Simulation summary

compound  space group  system  theory  remark  result  expt.
tetragonal HfGeO4 (hafnium germanate)  #109  constrained to the HfTiO4 lattice  DFT-PBE  -  mean distance to the nearest neighbour 1.949 Å; mean distance from the Ge site to its 6 nearest neighbours 1.980 Å  -
tetragonal HfZr2TiO8  #82  uniaxially strained by +3% along [001], zero transverse strain  DFT-PBEsol  -  mean distance to the nearest neighbour 1.971 Å; shortest distance from Hf to its first shell of neighbours 2.029 Å; longest distance from Hf to its first shell of neighbours 2.029 Å  -
rhombohedral InBBi2  #160  constrained to the InBSb2 lattice  DFT-PBEsol  -  mean distance to the nearest neighbour 2.440 Å; mean distance from the Bi site to its first shell of neighbours 2.397 Å  -
tetragonal Ba2TiNbO6  #123  constrained to the Sr2TiNbO6 lattice  DFT-PBE  -  mean distance to the nearest neighbour 2.157 Å; mean distance from the Ba site to its 12 nearest neighbours 2.833 Å  -
cubic K (potassium)  #229  -  DFT-PBE  doubtful  mean distance to the nearest neighbour 4.539 Å; lattice constant a 5.241 Å; mean distance from the K site to its 8 nearest neighbours 4.539 Å  a = 5.2 Å
Ta2CrV2N5  P3m1  +1% uniaxial strain along [0001], other dimensions held  DFT-PBEsol  -  mean distance to the nearest neighbour 2.096 Å; shortest distance from N to its first shell of neighbours 2.055 Å; longest distance from N to its first shell of neighbours 2.198 Å  -
monoclinic Hg8S2Se3Te3  #6  constrained to the Cd8S2Se3Te3 lattice  DFT-PBE  -  mean distance to the nearest neighbour 2.673 Å; mean distance from the Hg site to its 4 nearest neighbours 2.729 Å  -
orthorhombic WVO4  #65  uniaxially strained by +2.4% along [100], zero transverse strain  DFT-PBE  -  mean distance to the nearest neighbour 1.982 Å; shortest distance from V to its first shell of neighbours 1.995 Å; longest distance from V to its first shell of neighbours 2.025 Å  -
trigonal InGaSb2  #156  uniaxially strained by +2% along [11-20], zero transverse strain  DFT-PBEsol  -  mean distance to the nearest neighbour 2.709 Å; shortest distance from Sb to its first shell of neighbours 2.669 Å; longest distance from Sb to its first shell of neighbours 2.835 Å  -
HfTiSi2  P21/m  +3.38% shear strain between [010] and [100]  DFT-PBE  -  mean distance to the nearest neighbour 2.514 Å; shortest distance from Si to its first shell of neighbours 2.392 Å; longest distance from Si to its first shell of neighbours 2.842 Å  -
trigonal Ga3Al3As5Sb  #156  +3% biaxial strain parallel to (10-10), zero out-of-plane strain  DFT-PBE  -  mean distance to the nearest neighbour 2.545 Å; shortest distance from Ga to its first shell of neighbours 2.540 Å; longest distance from Ga to its first shell of neighbours 2.757 Å  -
WTe2 (tungsten ditelluride)  -  two-dimensional (2D) nanosheet  DFT-r2SCAN  -  mean distance to the nearest neighbour 2.727 Å; height between the outermost atoms 3.585 Å; lattice constant a 3.560 Å; mean distance from the Te site to its 3 nearest neighbours 2.727 Å  -
orthorhombic MgPb2S2Se  #71  -3.6% biaxial strain parallel to (001), zero out-of-plane strain  DFT-PBE  -  mean distance to the nearest neighbour 2.744 Å; shortest distance from Mg to its first shell of neighbours 2.626 Å; longest distance from Mg to its first shell of neighbours 2.838 Å  -
rutile titanium dioxide  #136  sheared by +3.6% between the [110] and [001] axes  DFT-PBEsol  -  mean distance to the nearest neighbour 1.939 Å; shortest distance from Ti to its first shell of neighbours 1.931 Å; longest distance from Ti to its first shell of neighbours 1.980 Å  -
rhombohedral PbSnAs2  #160  constrained to the PbSnP2 lattice  PBE+D3(BJ)  -  mean distance to the nearest neighbour 2.632 Å; mean distance from the As site to its first shell of neighbours 2.673 Å  -
chalcopyrite MgSiN2  I-42d  -3.6% biaxial strain in the (001) plane, other dimensions held  DFT-r2SCAN  -  mean distance to the nearest neighbour 1.793 Å; shortest distance from Si to its first shell of neighbours 1.719 Å; longest distance from Si to its first shell of neighbours 1.719 Å  -
orthorhombic TaAsO5  #62  sheared by +1.2% between the [100] and [001] axes  DFT-PBE  -  mean distance to the nearest neighbour 1.760 Å; shortest distance from Ta to its first shell of neighbours 1.913 Å; longest distance from Ta to its first shell of neighbours 2.045 Å  -
orthorhombic Sr4Fe4O11  #65  uniaxially strained by -3% along [001], zero transverse strain  DFT-r2SCAN  -  mean distance to the nearest neighbour 2.026 Å; shortest distance from Sr to its first shell of neighbours 2.515 Å; longest distance from Sr to its first shell of neighbours 2.970 Å  -
monoclinic SnSi7C8  #8  sheared by +4.5% between the [001] and [010] axes  DFT-r2SCAN  -  mean distance to the nearest neighbour 1.887 Å; shortest distance from Sn to its first shell of neighbours 2.055 Å; longest distance from Sn to its first shell of neighbours 2.134 Å  -
trigonal antimony triiodide  -  +3% biaxial strain parallel to (0001), zero out-of-plane strain  PBE+D3(BJ)  -  mean distance to the nearest neighbour 3.019 Å; shortest distance from Sb to its first shell of neighbours 3.019 Å; longest distance from Sb to its first shell of neighbours 3.080 Å  -
rhombohedral LiAgCl2  #166  uniaxially strained by -3% along [0001], zero transverse strain  DFT-r2SCAN  -  mean distance to the nearest neighbour 2.611 Å; shortest distance from Ag to its first shell of neighbours 2.740 Å; longest distance from Ag to its first shell of neighbours 2.740 Å  -
SnPbGe2  Pmm2  +1.6% uniaxial strain along [001], other dimensions held  DFT-PBE  -  mean distance to the nearest neighbour 2.670 Å; shortest distance from Sn to its first shell of neighbours 2.724 Å; longest distance from Sn to its first shell of neighbours 2.937 Å  -
WMoS4  -  two-dimensional (2D) nanosheet, biaxially strained in plane by -1.5%  DFT-PBEsol  -  mean distance to the nearest neighbour 2.385 Å; height between the outermost atoms 3.161 Å; shortest distance from Mo to its first shell of neighbours 2.384 Å; longest distance from Mo to its first shell of neighbours 2.388 Å  -
monoclinic In3SbSe3Te3  #6  constrained to the Bi3SbSe3Te3 lattice  PBE+D3(BJ)  -  mean distance to the nearest neighbour 2.838 Å; mean distance from the In site to its 6 nearest neighbours 2.990 Å  -
tetragonal HfO2 (hafnium oxide)  #136  constrained to the NbO2 lattice  DFT-PBEsol  -  mean distance to the nearest neighbour 2.017 Å; mean distance from the Hf site to its 6 nearest neighbours 2.034 Å  -
monoclinic SnGeO4  #14  +1% biaxial strain parallel to (001), zero out-of-plane strain  DFT-PBEsol  -  mean distance to the nearest neighbour 1.927 Å; shortest distance from Ge to its first shell of neighbours 1.882 Å; longest distance from Ge to its first shell of neighbours 1.977 Å  -
In2SeS  -  two-dimensional (2D) nanosheet  DFT-PBEsol  -  mean distance to the nearest neighbour 2.580 Å; height between the outermost atoms 5.249 Å; lattice constant a 3.919 Å; mean distance from the In site to its 4 nearest neighbours 2.629 Å  -
trigonal Co2RhPt  #156  constrained to the Ru2RhPt lattice  DFT-PBEsol  -  mean distance to the nearest neighbour 2.617 Å; mean distance from the Co site to its 12 nearest neighbours 2.652 Å  -
rhombohedral GeSi6C7  #160  constrained to the SnSi6C7 lattice  DFT-PBE  -  mean distance to the nearest neighbour 1.934 Å; mean distance from the Ge site to its 4 nearest neighbours 1.987 Å  -
cubic Ba2TiSnO6  #225  +2.25% biaxial strain parallel to (110), zero out-of-plane strain  DFT-PBE  -  mean distance to the nearest neighbour 2.209 Å; shortest distance from Ti to its first shell of neighbours 2.016 Å; longest distance from Ti to its first shell of neighbours 2.043 Å  -
Mn2NiHgAl4  Pmmm  on the lattice of Mn2NiZnAl4  DFT-PBE  -  mean distance to the nearest neighbour 2.547 Å; mean distance from the Hg site to its 12 nearest neighbours 2.763 Å  -
orthorhombic CaSrTi2O6  #25  constrained to the CaSrHf2O6 lattice  DFT-PBE  -  mean distance to the nearest neighbour 2.037 Å; mean distance from the Ti site to its 6 nearest neighbours 2.093 Å  -